Task: estimate the rev-vdW-DF2 result for the band of the torsion of OH bonded to Si (mixed with the C-C stretch of CH3 bonded to C; the higher in wavenumber of 2 such; one mode per cell) at the reacting site after the step O-H* + Hf(NEtMe)4 → O-Hf(NEtMe)3* + HNEtMe on SiO<sub>2</sub> (amorphous, surface OH: 4.1 nm⁻²) (1.5 nm² cell) (remark: such values missed their lab check in r2SCAN+rVV10; one small patch, and a learned potential made the glass; the product may have lower forms).
Answer: band position (harmonic approximation) 1026 cm^-1

Q: What does r²SCAN+rVV10 give for the band of the Ge-Si stretch of SiH3 bonded to Ge (mixed with the motion of the slab's own bonds; one mode per cell) at the reacting site after the step SiH4(g) → SiH3* + H* (at the two atoms of one dimer (bare Si and bare Ge)) on H/Si(001)-(2×1) (fully covered apart from the reacting sites) (2.4 nm² cell) (remark: the product may have lower forms)?
A: The band position (harmonic approximation) is 354 cm^-1 and the harmonic frequency ω of the deuterated analog (D for H) is 339 cm^-1.